| Compound | System | Method | Remark | Result |
|---|---|---|---|---|
| one niobium atom incorporated in delta-phase Ni2Si at the silicon lattice site 0.6 Å below the (100) surface terminated by nickel | axes b < a < c | r2SCAN+rVV10 on rescaled rev-vdW-DF2 geometries | the same calculation in rev-vdW-DF2 missed its lab check on pure metals; reference state: metastable, as a structure with a displaced host atom lies lower | segregation energy (from the like site 3.5 Å deep, negative if this site is favored) -0.02 eV |
| one Nb atom on free-standing monolayer h-BN with a 21.8° tilt boundary of pentagons and heptagons, with N-N bonds | - | HSE06+rVV10 on r2SCAN+rVV10 geometries | not checked against measurements; a trap on the path costs more to leave; from below, a trap on the path costs more to leave; the highest hop lies on one face, not in the crossing | barrier to pass through the sheet from where it lands (from above) 1.10 eV; barrier to pass through the sheet from where it lands (from below) 1.07 eV |
| *CH2 → *CH + *H on Ni2Al3(10-11) (Al-terminated) | - | rev-vdW-DF2 | - | C-H distance in the transition state (breaking bond) 1.60 Å; magnitude of the transition state's imaginary frequency (rigid slab) 1123 cm-1; net Bader charge on the adsorbate in the transition state -2.14 e; zero-point correction to the forward barrier -0.15 eV |
| reaction MoF5* → MoF4* + F* on Si-terminated tetragonal MoSi2(112) precovered with 3.2 N(CH3)2 per nm² | 1.24 nm² cell | harmonic transition-state theory on RPBE//rev-vdW-DF2 | an adsorbed state may be short-lived; it may split as it lands; no saddle, as the path falls straight to the products; may be too fast, as any rise to the separated fragments isn't counted; further bonds break past the saddle | log10 of the forward rate constant in s⁻¹ (200 °C) 8.6; log10 of the forward rate constant in s⁻¹ (300 °C) 9.3; log10 of the forward rate constant in s⁻¹ (400 °C) 9.8 |
| surface reaction Al(acac)(ads) → Al(ads) + acac(ads) on Rh(100) | acac: acetylacetonate | r2SCAN+rVV10//rev-vdW-DF2 | the same calculation in rev-vdW-DF2 missed its lab check; DFT didn't follow the whole path | activation barrier from the adsorbed reactant 1.28 eV |
| ScF3(100) at its fivefold site | ligand transfer F* + SiHCl(CH3)2 → Cl* + SiHF(CH3)2, which hands Cl to a top Sc atom (originally bonded to 5 F), 1.62 nm² cell | RPBE//r2SCAN+rVV10 | r2SCAN+rVV10 missed its lab check on barriers; a lower path may exist | activation barrier (from the adsorbed state) 0.87 eV; transition-state energy (relative to the separated reactants) 0.88 eV; reverse barrier (from the adsorbed products) 0.77 eV |
| O vacancy complexed with added hydrogen near the interface of a GeO2 film with its Ge(001) substrate | 0.4 Å into the amorphous GeO2 from interface 1 | r2SCAN | one site in one model; shallow levels aren't counted; the passivant doesn't stay bonded at the defect | stable charge with the Fermi level at the VBM of Ge 1 e; stable charge with the Fermi level at the CBM of Ge -1 e |
| AlN(0001), with OH on three in four of the top Al atoms and H2O on the rest | band of the O-H stretch of OH bonded to Al (one mode per cell), 1.0 nm² cell | r2SCAN+rVV10 | the slab has an unscreened polarization field | mean length of the stretching bonds 0.962 Å |
| reaction H2* → 2 H* on Si-terminated PtSi(011) (axes b < a < c) precovered with 15.8 Si per nm² | 1.58 nm² cell | rev-vdW-DF2 | this method missed its lab check on clean surfaces' barriers; the search may have missed a lower arrangement of the layer; the clean surface was searched harder than the layer | energy of the transition state less that on the clean surface, both relative to the gas 0.23 eV |
| hydroxylated α-cristobalite SiO2(101) (single silanols, 4.9 OH/nm²) | band of the bend of OH bonded to Si (mixed with the Si-O stretch of OH bonded to Si; the higher in wavenumber of 2 such; one mode per cell) at the reacting site after the step O-H* + HfCl4 → O-HfCl3* + HCl, 1.6 nm² cell | r2SCAN+rVV10 | not checked against measurements; the product may have lower forms | infrared intensity (per cell, field normal to the surface) 52 km/mol |
| reaction cyclo[CH2CH2CH2CHCH2CH2CHCH]* → cod* + H* on Al/Cu-terminated θ-CuAl2(101) | cod: 1,5-cyclooctadiene | rev-vdW-DF2 | not checked against measurements | reaction energy (each species adsorbed separately) 0.62 eV |
| isolated Hf adatom at a close-packed step edge of Ir(100) | - | transition-state theory on r2SCAN+rVV10 | this method missed its lab check on barriers | rate per path of hopping on the terrace (25 °C) 2.8e-09 s⁻¹; rate per path of hopping on the terrace (100 °C) 4.4e-05 s⁻¹; rate per path of hopping on the terrace (250 °C) 2.7 s⁻¹; rate per path of hopping on the terrace (400 °C) 1200 s⁻¹ |